DFT results

When Mg4ZnGa2 [R-3m] is calculated with DFT (r2SCAN), the interband ε2 (0.5 eV) is 47, the interband ε2 (0.75 eV) is 14, the interband ε2 (1 eV) is 19, the interband ε2 (1.25 eV) is 27, the interband ε2 (1.5 eV) is 30 and the interband ε2 (2 eV) is 43.
We ran hybrid DFT (HSE06) on Co2Pt [Cmcm] and found that its calculated band gap is 0.00 eV.